First-principles data

orthorhombic CaSn<sub>2</sub>Te<sub>4</sub> (space group Cmcm, orthorhombic) / r²SCAN+rVV10 / ⟨q<sub>Bader</sub>⟩(Ca): 1.47 e / ⟨q<sub>Bader</sub>⟩(Sn): 0.74 e / ⟨q<sub>Bader</sub>⟩(Te): -0.74 e